DFT results

| Formula | Space group | Method | Result |
|---|---|---|---|
| tetragonal Ca2Ir3PtGe4 | P-4m2 | r2SCAN | interband part of Im ε(ω) at a photon energy of 0.5 eV 52; interband part of Im ε(ω) at a photon energy of 0.75 eV 63; interband part of Im ε(ω) at a photon energy of 1 eV 43; interband part of Im ε(ω) at a photon energy of 1.25 eV 39; interband part of Im ε(ω) at a photon energy of 1.5 eV 31; interband part of Im ε(ω) at a photon energy of 2 eV 11 |
| Sr2RhPt3As4 | P-4m2 | r2SCAN | interband part of Im ε(ω) at a photon energy of 0.5 eV 44; interband part of Im ε(ω) at a photon energy of 0.75 eV 30; interband part of Im ε(ω) at a photon energy of 1 eV 24; interband part of Im ε(ω) at a photon energy of 1.25 eV 22; interband part of Im ε(ω) at a photon energy of 1.5 eV 20; interband part of Im ε(ω) at a photon energy of 2 eV 11 |
| tetragonal Nb7Ru | I4/mmm | r2SCAN | interband part of Im ε(ω) at a photon energy of 0.5 eV 98; interband part of Im ε(ω) at a photon energy of 0.75 eV 72; interband part of Im ε(ω) at a photon energy of 1 eV 49; interband part of Im ε(ω) at a photon energy of 1.25 eV 38; interband part of Im ε(ω) at a photon energy of 1.5 eV 32; interband part of Im ε(ω) at a photon energy of 2 eV 29 |
| monoclinic BaPt2SnSb | P2_1/m | r2SCAN | interband part of Im ε(ω) at a photon energy of 3 eV 7.0; interband part of Im ε(ω) at a photon energy of 5 eV 7.9 |
| hexagonal LaCuSb | P-6m2 | r2SCAN | interband part of Im ε(ω) at a photon energy of 3 eV 14; interband part of Im ε(ω) at a photon energy of 5 eV 9.6 |
| Sr3Cu2Sn7 | Cmmm | r2SCAN | interband part of Im ε(ω) at a photon energy of 0.5 eV 111; interband part of Im ε(ω) at a photon energy of 0.75 eV 67; interband part of Im ε(ω) at a photon energy of 1 eV 40; interband part of Im ε(ω) at a photon energy of 1.25 eV 30; interband part of Im ε(ω) at a photon energy of 1.5 eV 22; interband part of Im ε(ω) at a photon energy of 2 eV 17 |
| monoclinic Mg3PdZn | C2/m | r2SCAN | interband part of Im ε(ω) at a photon energy of 0.5 eV 55; interband part of Im ε(ω) at a photon energy of 0.75 eV 35; interband part of Im ε(ω) at a photon energy of 1 eV 28; interband part of Im ε(ω) at a photon energy of 1.25 eV 30; interband part of Im ε(ω) at a photon energy of 1.5 eV 31; interband part of Im ε(ω) at a photon energy of 2 eV 21 |
| Pt2CuGe4 | R-3m | r2SCAN | interband part of Im ε(ω) at a photon energy of 3 eV 14; interband part of Im ε(ω) at a photon energy of 5 eV 7.1 |
| tetragonal Ba2Al7Ge | P-4m2 | r2SCAN | interband part of Im ε(ω) at a photon energy of 0.5 eV 27; interband part of Im ε(ω) at a photon energy of 0.75 eV 29; interband part of Im ε(ω) at a photon energy of 1 eV 25; interband part of Im ε(ω) at a photon energy of 1.25 eV 24; interband part of Im ε(ω) at a photon energy of 1.5 eV 26; interband part of Im ε(ω) at a photon energy of 2 eV 30 |
| orthorhombic LaMg14Al | Amm2 | r2SCAN | interband part of Im ε(ω) at a photon energy of 3 eV 4.5; interband part of Im ε(ω) at a photon energy of 5 eV 1.4 |
| tetragonal Ba4Bi3O10 | I4/mmm | r2SCAN | interband part of Im ε(ω) at a photon energy of 3 eV 1.7; interband part of Im ε(ω) at a photon energy of 5 eV 3.1 |
| orthorhombic Sr2Al3Ge | Pmm2 | r2SCAN | interband part of Im ε(ω) at a photon energy of 0.5 eV 12; interband part of Im ε(ω) at a photon energy of 0.75 eV 9.8; interband part of Im ε(ω) at a photon energy of 1 eV 10; interband part of Im ε(ω) at a photon energy of 1.25 eV 7.9; interband part of Im ε(ω) at a photon energy of 1.5 eV 11; interband part of Im ε(ω) at a photon energy of 2 eV 20 |